Simulation summary

DFT-r2SCAN gives Ti3Mn2Ga3 (P-62m) a D(E_F) of 0.40 per eV per atom.

DFT-r2SCAN gives ordered Mg3In0.8Al0.2 (P4/mmm) a D(E_F) of 0.39 per eV per atom.

DFT-r2SCAN gives Zr3CuO (Cmcm) a D(E_F) of 0.74 per eV per atom.

DFT-r2SCAN predicts that Zr2SbS (R3m) has a D(E_F) of 0.59 per eV per atom.

DFT-r2SCAN gives Zr2V4Ge3C3 (C2/c) a D(E_F) of 0.61 per eV per atom.

DFT-r2SCAN gives TaW4Mo (P2_1/m) a D(E_F) of 0.35 per eV per atom.

DFT-r2SCAN gives Fe2MnGa (Immm) a D(E_F) of 0.60 per eV per atom.

DFT-r2SCAN gives La2Cu3Ga (Imm2) a D(E_F) of 0.76 per eV per atom.

DFT-r2SCAN predicts that Ca4Al3Ge (Pmm2) has a D(E_F) of 0.57 per eV per atom.

r²SCAN+rVV10 predicts that Ac2IrBr (R-3m) has a D(E_F) of 0.26 per eV per atom.

DFT-r2SCAN predicts that Ti2CrRh (P4/mmm) has a D(E_F) of 0.56 per eV per atom.

DFT-r2SCAN predicts that ZrCoIrIn (F-43m) has a D(E_F) of 0.31 per eV per atom.

DFT-r2SCAN gives BaPd4Ge (C2/m) a D(E_F) of 0.48 per eV per atom.

DFT-r2SCAN gives TiRhAs (P-62m) a D(E_F) of 0.44 per eV per atom.

DFT-r2SCAN predicts that MnCoGe (P-62m) has a D(E_F) of 0.27 per eV per atom.

r²SCAN+rVV10 gives monoclinic TaTe2 (C2/m) a D(E_F) of 0.34 per eV per atom.

DFT-r2SCAN gives Y2Sc2Ge2O (I4/mmm) a D(E_F) of 0.35 per eV per atom.

r²SCAN+rVV10 gives Ni2VTe3 (P2_1/m) a D(E_F) of 0.41 per eV per atom.

DFT-r2SCAN predicts that Y3Mg3RhPt2 (P-62m) has a D(E_F) of 0.60 per eV per atom.

DFT-r2SCAN predicts that Sr3Pd3In8 (Immm) has a D(E_F) of 0.32 per eV per atom.

DFT-r2SCAN gives ScMgSn2 (I4/mmm) a D(E_F) of 0.57 per eV per atom.

DFT-r2SCAN gives Ca2Pt2Sn3 (C2/m) a D(E_F) of 0.40 per eV per atom.

DFT-r2SCAN predicts that ScMn2B4 (Immm) has a D(E_F) of 0.28 per eV per atom.

DFT-r2SCAN predicts that NbCo5Al4 (P4/mmm) has a D(E_F) of 0.34 per eV per atom.

DFT-r2SCAN gives L12 PuPd3 a D(E_F) of 0.79 per eV per atom.

r²SCAN+rVV10 predicts that Y7C2Bi3 (Cmmm) has a D(E_F) of 0.57 per eV per atom.

DFT-r2SCAN gives SrFe12B6 (R-3m) a D(E_F) of 0.51 per eV per atom.

DFT-r2SCAN gives Co3NiSi8 (Pm-3m) a D(E_F) of 0.26 per eV per atom.

DFT-r2SCAN gives CaZn2GaAl (Imm2) a D(E_F) of 0.35 per eV per atom.

DFT-r2SCAN gives YMg2Zn9 (R-3m) a D(E_F) of 0.34 per eV per atom.

DFT-r2SCAN gives HfTiPd4 (C2/m) a D(E_F) of 0.50 per eV per atom.

DFT-r2SCAN gives SrRh2Al3 (Cmcm) a D(E_F) of 0.36 per eV per atom.